First-principles data

Compound & Symmetry & Case & experiment & Theory & Remark & Result \\
\hline
Au & Im-3m & (111) surface, 3.7 Å film & Au (Fm-3m): mean surface energy = 1.41 J/m² (at melting point, in vacuum, zero creep) & WC & doubtful: it includes the strain energy of another functional's geometry & surface energy σ 1.30 J m⁻² \\
In$_6$PAs$_5$ & P3m1 & neutral H$_\text{i}$, pure-element reservoirs, 36-atom supercell & - & optB88-vdW & doubtful: it includes the strain energy of another functional's geometry & ΔE$_f$ 1.55 eV \\
YNiSb & F-43m & - & - & DFT (r2SCAN) & - & harmonic mean of the directional hole effective masses 0.227 mₑ; ω$_{max}$(Γ) of the simulation cell 207.1 cm^-1 \\
TaSiC$_2$ & P3m1 & As$_\text{C}$ (next to 3 Si and 1 Ta), As doping level: 25% & - & MS2 & - & electronic density of states near the Fermi level (within about 0.4 eV) 0.303 states/eV per atom \\
Cd$_4$HgTe$_5$ & I$\bar{4}$ & (100) surface plane, 10.3 Å thick film & - & DFT (PBEsol) & - & ionization potential 5.15 eV \\
Heusler Co$_2$FeSi & - & neutral V$_\text{Fe}$, simulation box of 32 atoms & - & revPBE & doubtful & electronic density of states near the Fermi level (within about 0.4 eV) 0.605 states/eV per atom; spin polarisation near the Fermi level -27.88 % \\
Al3BiAsSb & P3m1 & (11-20) surface, 6.4 Å film & - & DFT (PBEsol) & doubtful & work function φ 4.90 eV \\
ZrN & P63/mmc & (10-10) surface, 8.2 Å film & - & DFT (PBEsol) & - & electronic density of states near the Fermi level (within about 0.2 eV) 0.384 states/eV per atom \\
Zr2TaTiSi8 & Cm & - & - & DFT (PBE) & - & cell volume per atom 15.7 Å^3/atom \\
ScInN$_2$ & P2/m & C$_\text{N}$ (site 3 of 4), substituted fraction x = 1/12 & - & DFT (LDA) & doubtful & net spin magnetization integrated over the cell 0.110 μ_B; largest atomic spin magnetic moment 0.026 μ_B \\
carbon & R$\bar{3}$m & two-dimensional (2D) nanosheet, number of layers: 1 & - & rev-vdW-DF2 & - & cleaving energy 0.35 J m⁻² \\
Ge$_2$Sb$_4$Se$_3$Te$_5$ & - & neutral V$_\text{Te}$ (site 1 of 5) in a sheet, simulation box of 28 atoms & - & HSE06@PBE & doubtful & ionization potential 5.53 eV \\